Computed values

formula; symmetry; case; method; remark; ΔHf [eV per atom]
triclinic Sn6Pb4Cd2Te10SeS; P1, #1; -; r²SCAN; doubtful: it includes the strain energy of another functional's geometry; -0.4
orthorhombic tungsten ditelluride; -; sheet, 1 layer; r²SCAN; doubtful: it includes the strain energy of another functional's geometry; -0.1
La3Si2CO9F3; Amm2; -; SevenNet-l3i5 (machine-learned potential); -; -3.0
rhombohedral TaZrHfSe6; R3, #146; -; DFT-LDA; doubtful: it includes the strain energy of another functional's geometry; -1.1
monoclinic TaHf3S2Se6; P2/m, #10; -; DFT-LDA; doubtful: it includes the strain energy of another functional's geometry; -1.3
perovskite YGaO3; Pnma; -; r²SCAN+D3(BJ)-ATM; -; -3.1
orthorhombic BeRbF3; P212121, #19; -; HSE; -; -3.3
orthorhombic barium metaniobate; Pbam, #55; -; MACE-MPA-0 (machine-learned potential); -; -2.9